{"formula": "CrGe2", "sg": "Pnma", "case": "(001) surface, 8.2 Å film", "xc": "hybrid DFT (HSE06)", "remark": "doubtful: it includes the strain energy of another functional's geometry", "surface energy [J/m2]": 0.80}
{"formula": "theta-MnN", "case": "chromium dopant on a manganese site (Cr_{Mn}), 1 in 16", "xc": "PBEsol+DMFT", "largest lasting moment of a d shell in the paramagnet [μB]": 3.963, "largest instantaneous moment of a d shell [μB]": 4.105}
{"formula": "Rb2InGaAs2O", "sg": "Cm", "xc": "DD-RSH-CAM", "calculated band gap [eV]": 1.84}
{"formula": "K1 Li1 S1", "sg": "P4/nmm", "xc": "hybrid DFT (HSE06)", "calculated band gap [eV]": 4.15}
{"formula": "As1 P1", "case": "sheet", "xc": "DFT-PBEsol", "electron affinity [eV]": 4.04}
{"formula": "Cu4 Ni3 (100) surface", "sg": "C2/m", "case": "5.4 Å film", "xc": "DFT (r2SCAN)", "work function [eV]": 4.49}
{"formula": "RhPdAgIn", "sg": "F-43m", "case": "Ni substituting for Pd, 1 in 8", "xc": "MACE-MPA-0 (machine-learned potential)", "substitution energy [eV]": 0.87}
{"formula": "B20 RuGe", "case": "beryllium dopant on a ruthenium site (Be_{Ru}), 25% Be", "xc": "PBEsol+DMFT", "largest lasting moment of a d shell in the paramagnet [μB]": 0.067, "largest instantaneous moment of a d shell [μB]": 1.445}
{"formula": "FeCo3", "sg": "P4/nmm", "xc": "DFT-PBEsol", "density of states within about 0.4 eV of the Fermi level [states/eV per atom]": 1.071, "spin polarisation near the Fermi level [%]": -66.48, "largest spin moment on one atom [μB]": 2.682}
{"formula": "Cu1 In4 Pt2", "sg": "R-3m", "xc": "MS-PBEl", "density of states within about 0.4 eV of the Fermi level [states/eV per atom]": 0.436}
{"formula": "Ir1 Nb1 Sr1 (100) surface", "sg": "P4/nmm", "case": "6.8 Å film", "xc": "DFT (r2SCAN)", "density of states within about 0.2 eV of the Fermi level [states/eV per atom]": 1.307}
{"formula": "Ca1 Sc4 Zn5 (101) surface", "sg": "P4/mmm", "case": "9.9 Å film", "xc": "mBEEF", "density of states within about 0.2 eV of the Fermi level [states/eV per atom]": 0.947}
{"formula": "Mo2 Nb1 W1", "sg": "F-43m", "case": "zirconium dopant on a tungsten site (Zr_{W}), 1 in 8", "xc": "DFT-PBEsol", "substitution energy [eV]": 0.31}
{"formula": "Cd3 Mg2 Te5 (100) surface", "sg": "I-4m2", "case": "6.9 Å film", "xc": "DFT (r2SCAN)", "electron affinity [eV]": 3.49}
{"formula": "Rh4 Sb1 Zn3", "sg": "I4/mmm", "case": "neutral zinc-on-antimony antisite defect (Zn_{Sb}), 32-atom cell", "xc": "DFT (r2SCAN)", "mean outward shift of the defect site's first shell of neighbours [Å]": -0.011, "largest shift of a host atom [Å]": 0.089}
{"formula": "MnZn2WO6", "sg": "R3", "case": "Bi substituting for Mn, 1 in 4", "xc": "vdW-DF", "remark": "not the ground state; doubtful: it includes the strain energy of another functional's geometry", "substitution energy [eV]": 3.04}
{"formula": "N1 Ni2 Ti6 (100) surface", "sg": "C2/m", "case": "20.1 Å film", "xc": "DFT (LDA)", "remark": "doubtful: it includes the strain energy of another functional's geometry", "surface energy [J/m2]": 2.77}
{"formula": "Cu1 K2 S4 V1 (100) surface", "sg": "Fddd", "case": "6.7 Å film", "xc": "DFT-PBEsol", "remark": "doubtful", "work function [eV]": 3.95}
{"formula": "Ba1 Gd2 O5 Pd1", "sg": "P4/mbm", "case": "rubidium dopant on a barium site (Rb_{Ba}), 1 in 4", "xc": "vdW-DF2", "net spin moment of the cell [μB]": 55, "largest spin moment on one atom [μB]": 6.740}
{"formula": "Cu3 Pt1 Zn4", "sg": "Pmma", "case": "neutral missing zinc atom (v_{Zn}) (site 1 of 2), 32-atom cell, from the pure elements", "xc": "hybrid DFT (HSE06)", "remark": "doubtful: it includes the strain energy of another functional's geometry", "formation energy [eV]": 1.27}
{"formula": "Al2 C2 Hf1 Ti3", "sg": "P3m1", "case": "neutral missing titanium atom (v_{Ti}) (site 1 of 3), 32-atom cell", "xc": "hybrid DFT (HSE06)", "density of states within about 0.4 eV of the Fermi level [states/eV per atom]": 0.412}
{"formula": "Ge4 Ni4 Pt3", "sg": "P3m1", "case": "neutral missing nickel atom (v_{Ni}) (next to 6 Ge, 3 Ni and 4 Pt), 33-atom cell", "xc": "hybrid DFT (HSE06)", "density of states within about 0.4 eV of the Fermi level [states/eV per atom]": 0.308}
{"formula": "Mn1 O5 Se2 (001) surface", "sg": "C2/c", "case": "12.7 Å film", "xc": "PBEsol+DMFT", "largest lasting moment of a d shell in the paramagnet [μB]": 4.862, "largest instantaneous moment of a d shell [μB]": 4.876}
{"formula": "HfVZrCrN4", "sg": "Pmm2", "xc": "PET-OMat-S (machine-learned potential)", "volume [Å³/atom]": 10.5}
{"formula": "Ge3 Hf4 Si1", "sg": "Pm-3m", "xc": "DFT (r2SCAN)", "volume [Å³/atom]": 19.6}
{"formula": "Pd2 Sn2 Y1 (100) surface", "sg": "P4/nmm", "case": "6.6 Å film", "xc": "PET-OMat-S (machine-learned potential)", "surface energy [J/m2]": 0.86}
{"formula": "Ga1 In7 Se8", "sg": "Cm", "case": "sheet, 1 layer", "xc": "rVV10", "electron effective mass [m_e]": 0.17}
{"formula": "F6 Mo1 Zn1 (11-20) surface", "sg": "R-3", "case": "10.4 Å film", "xc": "PET-OMat-S (machine-learned potential)", "surface energy [J/m2]": 0.56}
{"formula": "CdO", "sg": "P63mc", "case": "neutral O vacancy (site 1 of 2), 32-atom cell, O-rich", "xc": "DFT (r2SCAN)", "formation energy [eV]": 2.69}
{"formula": "Ag1 Al2 Cu1 S2 Te2", "sg": "P1", "xc": "WC", "longitudinal speed of sound in a polycrystal [km/s]": 4.470, "transverse speed of sound in a polycrystal [km/s]": 2.148, "elastic Debye temperature [K]": 250.6}
{"formula": "As2 Sc3 Te1", "sg": "P6_3/mmc", "case": "neutral missing arsenic atom (v_{As}), 48-atom cell, from the pure elements", "xc": "PET-OMAD-S (machine-learned potential)", "formation energy [eV]": 3.91}
{"formula": "Ag1 Ba1 Pd1 Sr1 (110) surface", "sg": "F-43m", "case": "10.8 Å film", "xc": "DFT (r2SCAN)", "mean distance to the nearest neighbour [Å]": 3.088, "distance between the film's outermost nuclei [Å]": 9.129, "shortest distance between two atoms [Å]": 3.015}